Computed values

## Sm3Ga5HfO14 (P1)
r2SCAN results
modulus of elasticity in shear: 51 GPa
Young's modulus: 138 GPa

## Rh5GaSn2 (I4/mcm), without spin polarization
r2SCAN results
heat of formation: -0.33 eV/atom